Calculations on Mn3GaVSe8 (space group No. 160) with PBEsol+DMFT yield a maximum long-time d-shell magnetic moment in the paramagnetic phase of 2.350 μB and a maximum instantaneous local moment of a d shell of 2.799 μB. With r2SCAN, we obtain for TiNb5Ge2 (space group No. 38) a formation energy from the elements of -0.30 eV/atom. Calculations on the Sn_Si defect (site 6 of 6) in Si2CGe (space group No. 25) (1 in 24) with r2SCAN-L (remark: doubtful: it includes the strain energy of another functional's geometry) yield a substitution energy E_sub of 1.38 eV. Calculations on a (001)-oriented slab of EuCrO3 (about 8 Å thick, with Se for the outermost O) with HSE06 yield an E_vac − E_F of 5.88 eV. With r2SCAN, we obtain for a (100)-oriented Zr4Zn2S surface (space group No. 12) (4.4 Å film) a near-Fermi-level density of states (DOS, window half-width ≈ 0.2 eV) of 1.043 states/eV per atom. With HSE06+D3(BJ), we obtain for the Sb_Se defect in TeOSe (space group No. 11) (1 in 8) (remark: doubtful: it includes the strain energy of another functional's geometry) a substitution energy E_sub of 1.39 eV. Calculations on a (001)-oriented ZrTa8Nb2 surface (space group No. 12) (7.1 Å film) with PBEsol yield a surface energy per unit area of 2.83 J/m2. With r2SCAN, we obtain for the neutral Vac_Al defect in D019 TiAl3 (48-atom cell, Al-rich) a defect formation energy of 1.25 eV.